Crystal & Space group & Theory & Mean nearest-neighbour (NN) separation for iodine [Å] \\
\hline
Cs2Ge2I3Br3 & Cm & DFT (LDA) & 2.797 \\
Cs2Ge2ICl2Br3 & P1 & DFT (LDA) & 2.797 \\